| compound | space group | functional | result |
|---|---|---|---|
| AlInN₃Sc | P2/m | DFT-PBEsol | formation energy per atom -0.93 eV per atom |
| Cs4Br2IClF4 | Amm2 | DFT (LDA) | calculated smallest valence-to-conduction band gap at the same k-point 2.290 eV |